{"formula": "heazlewoodite (Ni₃S₂)", "case": "r2SCAN-relaxed structure", "xc": "LAK", "mean Fermi velocity vF [×10⁵ m/s]": 3.70}
{"formula": "Sn₄Cu₄Y₃", "sg": "Immm", "case": "r²SCAN geometry, a < b < c setting", "xc": "r²SCAN with spin–orbit coupling", "mean Fermi velocity vF [×10⁵ m/s]": 6.68}
{"formula": "Os₃Ca₂B₅", "sg": "C2", "case": "r2SCAN-optimized geometry with lattice parameters b < c < a", "xc": "LAK", "mean Fermi velocity vF [×10⁵ m/s]": 3.59}
{"formula": "Al₃Zr₅C", "sg": "P6₃/mcm", "case": "r2SCAN-relaxed structure", "xc": "r²SCAN", "mean Fermi velocity vF [×10⁵ m/s]": 3.93}
{"formula": "ZrCuGeAs", "sg": "P4/nmm", "case": "r2SCAN structure", "xc": "r²SCAN", "mean Fermi velocity vF [×10⁵ m/s]": 7.27}
{"formula": "RuSc₂Si₂", "sg": "C2/m", "case": "r2SCAN-optimized geometry with lattice parameters b < c < a", "xc": "LAK", "mean Fermi velocity vF [×10⁵ m/s]": 2.51}
{"formula": "NiW₂B₂", "sg": "Immm", "case": "r²SCAN geometry, a < b < c setting", "xc": "r²SCAN with spin–orbit coupling", "mean Fermi velocity vF [×10⁵ m/s]": 3.41}
{"formula": "Nb₅Ge₃", "sg": "P6₃/mcm", "case": "r2SCAN-relaxed structure", "xc": "GGA-PBEsol", "mean Fermi velocity vF [×10⁵ m/s]": 2.42}
{"formula": "IrZr", "sg": "Cmcm", "case": "r2SCAN cell and atomic positions, with b > c > a", "xc": "r²SCAN", "mean Fermi velocity vF [×10⁵ m/s]": 6.42}
{"formula": "body-centered cubic Hg", "case": "r2SCAN-relaxed structure", "xc": "r²SCAN with spin–orbit coupling", "remark": "the lattice has imaginary phonons at 295 K in one or more functionals", "mean Fermi velocity vF [×10⁵ m/s]": 12.4}
{"formula": "Ni3InN", "sg": "Pm-3m", "case": "r2SCAN structure", "xc": "r²SCAN", "mean Fermi velocity vF [×10⁵ m/s]": 3.86}
{"formula": "Ti₃O", "sg": "P3̄1c", "case": "r2SCAN-relaxed structure", "xc": "GGA-PBEsol", "mean Fermi velocity vF [×10⁵ m/s]": 1.75}